| Crystal | Space group | Functional | Formation energy per atom [eV per atom] |
|---|---|---|---|
| AlLiNaBTe4 | I-4 | B3LYP | -0.62 |